Calculated properties

When I4/mmm Sr2ZnN2(110) on R-3c Al2O3(01-12) is calculated with r2SCAN+rVV10 with HSE06 band edges, the valence offset (film less substrate) is 2.28 eV and the conduction offset (film less substrate) is -4.30 eV.